First-principles data

r2SCAN with semicore states gives an In atom (bonded to 5 O at 2.03 to 2.21 Å) in In-Zn-O in the amorphous phase (In:Zn at. ratio 1:1) (defect-free, melt-quenched sample 3) (remark: such values missed their lab check, which had only other elements; a learned potential made the glass) a ¹¹⁵In C_Q of -127 MHz.
LAK on r2SCAN geometries gives an In atom (bonded to 5 O; 3.97 Å from the defect) at an O vacancy holding one H (charge -1; as H on metal; the missing O was bonded to 3 In and 1 Ga; nearest metals Ga at 1.4 Å, In at 2.0 Å, In at 2.5 Å, In at 3.6 Å and Ga at 3.9 Å) in amorphous In-Ga-Zn oxide (In:Ga:Zn = 3:1:1) (remark: such values missed their lab check, which had only other elements; a learned potential made the glass; metals trap two of the electrons, and in HSE06 such forms are almost never as stable as charge +1) a ¹¹⁵In C_Q of 152 MHz.
DFT-r2SCAN gives an In atom (with a share of the trapped electrons; neighbours O at 2.06, 2.21, 2.41 and 2.42 Å; nearest metal In at 2.85 Å; 2.13 Å from the defect) at an O vacancy holding one H (charge -1; as H on metal; the missing O was bonded to 2 In, 1 Ga and 1 Zn; nearest metals In at 1.3 Å, In at 2.1 Å, Ga at 2.3 Å, Zn at 2.7 Å and Ga at 3.4 Å) in amorphous InGaZnO4 quenched at 3 K/ps (remark: such values missed their lab check, which had only other elements; a learned potential made the glass; metals trap two of the electrons, and in HSE06 such forms are almost never as stable as charge +1; the sign means little, as η is near 1) a ¹¹⁵In C_Q of -350 MHz and an asymmetry parameter of the nuclear quadrupole interaction of 1.
HSE06 on r2SCAN geometries gives an In atom (bonded to 6 O; 3.13 Å from the defect) at interstitial H (charge -1; as H on metal; nearest metals Zn at 1.6 Å, Ga at 1.8 Å, In at 3.1 Å, Ga at 3.2 Å and Ga at 3.2 Å) in amorphous In-Ga-Zn oxide (In:Ga:Zn = 1:2:1) (remark: such values missed their lab check, which had only other elements; a learned potential made the glass; usually not the lowest form at this charge) a ¹¹⁵In C_Q of 319 MHz.
r2SCAN with semicore states predicts that an In atom (bonded to 6 O at 2.09 to 2.31 Å) in amorphous mixed oxide of indium, gallium and zinc in the atomic proportions 4:2:3 (defect-free, melt-quenched sample 2) (remark: such values missed their lab check, which had only other elements; a learned potential made the glass) has a ¹¹⁵In C_Q of -140 MHz.
HSE06 on r2SCAN geometries gives an In atom (bonded to 6 O; 3.88 Å from the defect) at an O vacancy (charge +2; the missing O was bonded to 2 In, 1 Ga and 1 Zn; nearest metals In at 2.1 Å, In at 2.3 Å, Ga at 2.4 Å, Zn at 2.9 Å and Ga at 3.3 Å) in amorphous mixed oxide of indium, gallium and zinc in the atomic proportions 3:1:2 (remark: such values missed their lab check, which had only other elements; a learned potential made the glass; includes a lasting rearrangement of the glass) a ¹¹⁵In C_Q of 236 MHz.
r2SCAN with semicore states gives an In atom (bonded to 6 O at 2.13 to 2.33 Å) in amorphous In-Ga-Zn oxide (In:Ga:Zn = 2:1:1) (defect-free, quenched sample 5) (remark: such values missed their lab check, which had only other elements; a learned potential made the glass) a ¹¹⁵In C_Q of -143 MHz.
LAK on r2SCAN geometries gives an In atom (bonded to 5 O at 2.09 to 2.41 Å) in In2O3 in the amorphous phase (defect-free, melt-quenched sample 2) (remark: such values missed their lab check, which had only other elements; a learned potential made the glass; the sign means little, as η is near 1) a ¹¹⁵In C_Q of 156 MHz.